[r²SCAN+rVV10] Eu2Zn2As3 (C2/m), (10-1)-oriented surface: surface energy = 0.68 J m-2
[r²SCAN+rVV10] Mg2O(OH)2 (P-3m1): formation energy per atom = -2.20 eV atom⁻¹
[DFT-r2SCAN] MgPdAl (Imma), (103) surface: surface energy = 1.42 J m-2
[r²SCAN, from the Fermi surface] NbFeAl (Cmcm): mean free-carrier plasma frequency ω_pl = 2.12 eV
[HSE06, as a correction to r²SCAN+rVV10] ordered BeTe0.5Se0.5 (I-42d), (110)-oriented surface: ionization potential from the HSE06 hybrid functional = 5.98 eV, EA (HSE06) = 3.04 eV
[DFT-r2SCAN] Pb6(BAs4O16)(AsO4) (P-4): net spin moment = 0.00 μB/atom
[DFT-r2SCAN] La3RuGe3 (C2/m): B_0 = 69 GPa
[DFT-r2SCAN] Ca2AlGe2 (Ibam), (010)-oriented surface (remark: on (010), N next to Ca, H to Ge): r2SCAN energy of NH3 fragments coadsorbed on neighboring sites = -0.62 eV